Computed values

- CaTi$_4$SiN$_3$ (space group #129): r2SCAN (remark: the magnetic order is undecided) magnetization M 0.00 μB per atom
- AcCu$_2$Si$_2$ (103) surface (space group #139): r2SCAN vacuum work function 3.65 eV
- CaLa$_2$Ga (110) surface (space group #123): r2SCAN vacuum work function 2.49 eV
- Ba$_3$Pd$_4$ (space group #71): r2SCAN magnetization M 0.00 μB per atom
- ZrRu$_2$ (space group #227): r2SCAN (remark: the magnetic order is undecided) magnetization M 0.00 μB per atom
- Sc$_{15}$VReRu$_8$Pt$_7$ (space group #160): PBEsol magnetization M 0.00 μB per atom
- Mn$_2$Fe$_3$Ge$_3$ (space group #63): r2SCAN E$_f$ -0.07 eV atom⁻¹
- Ti$_9$O$_2$N$_8$ (space group #12): r2SCAN magnetization M 0.00 μB per atom